When the reaction Si-Si + H2 → Si-H + H-Si of one molecule with one Si-Si bond in amorphous silicon nitride with excess silicon and 13 at.% incorporated H (SiN:H, simulated as Si₅₂N₅₆H₁₆) (at one 2.43 Å bond picked as typical, with the attacked Si bonded to 1 H, 2 N and 1 Si, and the leaving Si to 3 N and 1 Si at angles of 91°, 98° and 145° to the bond, at the transition state) is calculated with r2SCAN+rVV10 (remark: the glass is a bond-switching model; other bonds change too), the QTAIM charge of the attacked Si center is 2.79 e, the Bader charge on the leaving Si atom is 2.53 e, the Bader charge of the molecule-derived attacking H is -0.48 e and the Bader effective charge of the H atom that undergoes transfer is -0.44 e.